Simulation summary

single tantalum adatom on rhodium (111) subjected to 1.5% in-plane biaxial compression; PBEsol; shortest distance to an Rh atom at the transition state of the lowest-barrier hop 2.27 Å; height above the topmost atom of the clean surface at the saddle point of the lowest-barrier hop 1.77 Å; atoms-in-molecules (AIM) charge at the saddle point of the minimum-barrier hop 1.03 e; unsigned Hirshfeld spin moment of the adatom in the transition state for the easiest hop 0.00 μ_B